Calculated properties

1. OH-terminated monoclinic HfO2(-111) (2.3 terminal and 2.3 bridging OH nm⁻²), reaction O-H* + HfCl4 → O-HfCl3* + HCl at a full inhibitor layer of (dimethylamino)trimethylsilane (bound by SiMe3(NMe2) + H* → SiC3H9* + C2H7N; 3.1 per nm²), less one molecule per cell,, 1.31 nm² supercell: r2SCAN+rVV10 (remark: not checked against measurements; the reference layer relaxed to a lower form) reaction energy from the separated reactants to the separated products -1.52 eV
2. O-precovered W(110) (θ = 0.5 ML, threefold hollows, 2×1 structure), reaction [C4H9S]* + MoCl5 → Cl* + [C4H9S]MoCl4* at a full inhibitor layer of butanethiol (bound by BuSH → C4H9S* + ½ H2; 5.3 per nm²), less one molecule per cell,, 1.70 nm² supercell: r2SCAN+rVV10 (remark: not checked against measurements; the reference layer relaxed to a lower form) reaction energy with the products still adsorbed, referenced to the separated reactants -1.82 eV, reaction energy from the separated reactants to the separated products 0.31 eV
3. methylated a-SiO2 representing SiOCH, with surface densities of 2.8 nm⁻² for Si-CH3 and 1.4 nm⁻² for OH, reaction OH* + PhPO3H2 → C6H6O3P* + H2O (PhPO3H2 = phenylphosphonic acid), 1.45 nm² supercell: ωB97M-V//r2SCAN+rVV10 (remark: not checked against measurements; one patch of a glass that a learned potential made; the slab may have a lower form) reaction energy with the products still adsorbed, referenced to the separated reactants -0.86 eV, reaction energy from the separated reactants to the separated products -0.39 eV, ΔE, separated reactants → separated products, annealed surface -0.60 eV, desorption energy of the gaseous by-product 0.47 eV
4. bare Cu(111) slab, reaction Ru(tmm)(CO)3 → Ru(CO)3* + tmm* (Ru(tmm)(CO)3 = tricarbonyl(trimethylenemethane)ruthenium) at a full inhibitor layer of butanoic acid (bound by nPrCOOH → C4H7O2* + ½ H2; 6.1 per nm²), less one molecule per cell,, 1.48 nm² supercell: rev-vdW-DF2//r2SCAN+rVV10 (remark: not checked against measurements; the inhibitors move aside, over an unknown barrier) reaction energy with the products still adsorbed, referenced to the separated reactants 1.37 eV